| Compound | Case | Method | Remark | Base-10 logarithm of the uptake rate on Ru(0001) relative to Ta<sub>2</sub>O<sub>5</sub> at 350 °C |
|---|---|---|---|---|
| bare Ru(0001) versus amorphous Ta2O5 with 4.7 OH per nm² | initial uptake of bis(ethylcyclopentadienyl)ruthenium after the inhibitor 3-hexyne (100 Pa; a layer with a one-molecule gap in each cell wherever it stays), precursor at 10 Pa | transition-state theory on optB88-vdW//r2SCAN+rVV10 (no better than guessing on published processes) | r2SCAN+rVV10 missed its lab check on sticking probabilities; first steps on ideal surfaces, not a film's selectivity; one patch of a glass that a learned potential made; the slab has a lower form; this approach missed its lab check on selectivity; uptake on Ru(0001) is rough | 0.2 |